With r2SCAN meta-GGA, we obtain for Ca$_{2}$Rh$_{4}$CuSb$_{3}$ [P$\bar{4}$m2] a Ca 3d PDOS at E$_{F}$ (states/eV/Ca atom) of 0.35, a Rh 4d PDOS at E$_{F}$ (states/eV/Rh atom) of 0.61, a Cu 3d PDOS at E$_{F}$ (states/eV/Cu atom) of 0.19, a Sb 5s PDOS at E$_{F}$ (states/eV/Sb atom) of 0.038 and a Sb 5p PDOS at E$_{F}$ (states/eV/Sb atom) of 0.53.